DFT results

Al1 Ba1 Si2 Zn1 in I$\bar{4}$m2, No. 119, (100) face, 4.4 Å film by PBEsol+D3(BJ) -> density of states within about 0.2 eV of the Fermi level 0.703 states/eV per atom
TiV2C in Cmcm, (010) surface, 4.3 Å film by DFT (PBEsol) -> density of states within about 0.2 eV of the Fermi level 1.197 states/eV per atom
MoIr5 in C2/m, (110) surface, 10.4 Å film by MS-PBEl -> density of states within about 0.2 eV of the Fermi level 1.028 states/eV per atom
Al2 Ti1 in Pmmn, No. 59 by WC -> density of states within about 0.2 eV of the Fermi level 0.720 states/eV per atom
Y2ZnSn in P21/m, (001) surface, 7.9 Å film by r2SCAN meta-GGA -> density of states within about 0.2 eV of the Fermi level 1.180 states/eV per atom
La3PdSn3Ge2 in P-62m, (10-10) surface, 13.2 Å film by r2SCAN meta-GGA (remark: doubtful: the cells may differ in a second way, such as a distortion that only some of them made, so their differences needn't come from the stated change) -> density of states within about 0.2 eV of the Fermi level 0.443 states/eV per atom
Ni2CuIn in I-4m2, (100) surface, 3.7 Å film by HSE06 hybrid DFT -> density of states within about 0.2 eV of the Fermi level 0.397 states/eV per atom
Zr4AsN2S in P-6m2, (11-20) surface, 6.8 Å film by r2SCAN+D3(BJ) -> density of states within about 0.2 eV of the Fermi level 0.482 states/eV per atom
In4 Rh5 Zr1 in P4/mmm, No. 123, (110) face, 6.9 Å film by r2SCAN meta-GGA -> density of states within about 0.2 eV of the Fermi level 0.560 states/eV per atom
Al1 Au2 Sr2 in Fdd2, No. 43, (100) face, 10.8 Å film by DFT-LDA -> density of states within about 0.2 eV of the Fermi level 0.484 states/eV per atom
Al3 Ru2 Zn1 in P4/mmm, No. 123 by DFT (PBEsol) -> density of states within about 0.2 eV of the Fermi level 0.275 states/eV per atom
Ag3 Ga3 In1 in P6$_3$/mmc, No. 194, (0001) face, 4.7 Å film by SG4 (remark: doubtful) -> density of states within about 0.2 eV of the Fermi level 0.369 states/eV per atom